Calculated properties

With DFT-r2SCAN, we obtain for B2 iron rhodium in #221 a formation energy of -0.23 eV/atom.
With DFT-r2SCAN, we obtain for LaMgSnF in #129 a formation energy of -1.89 eV/atom.
As measured, USn3 (Pm-3m) has a formation enthalpy of -96.6 kJ/mol, or -0.25 eV/atom (298 K). Calculations on USn3 in Pm-3m with DFT-r2SCAN yield a formation energy of -0.25 eV/atom.
Calculations on Zn3(BO3)(PO4) (zinc borate phosphate) in #8 with DFT-PBEsol yield a formation energy of -1.96 eV/atom.
Calculations on BaGe2Cl6 in #12 with vdW-DF-cx yield a formation energy of -1.51 eV/atom.
Calculations on BaAsO2I in Cmcm with r²SCAN+rVV10 yield a formation energy of -1.94 eV/atom.
Calculations on Ba2AsI in #166 with r²SCAN+rVV10 yield a formation energy of -1.76 eV/atom.
Calculations on Ta8Nb2Hg4C5 in #166 with DFT-r2SCAN yield a formation energy of -0.51 eV/atom.